First-principles data

TiInO3 in R3c by SevenNet-0 (machine-learned potential) (remark: doubtful: the cell and its end members may not have kept one structure) → mixing energy relative to In2O3 and Ti2O3 in the R-3c structure 35.79 meV/atom
TiIn3O6 in #146 by RPBE (remark: doubtful: it includes the strain energy of another functional's geometry) → mixing energy relative to In2O3 and Ti2O3 in the R-3c structure 34.15 meV/atom